Computed values

Hf substituting for one Ti atom at a depth of 3.1 Å in Si/Ti-terminated TiSi(210), axes b < c < a
functional: rev-vdW-DF2
signed vertical distance of Hf above the clean slab's top atoms: -3.12 Å
Hf off-centering distance: 0.03 Å
distance from the hafnium atom to its nearest silicon neighbor: 2.63 Å
distance from the hafnium atom to its nearest titanium neighbor: 3.03 Å
Bader charge on Hf: 1.14 e
maximum host-atom displacement: 0.08 Å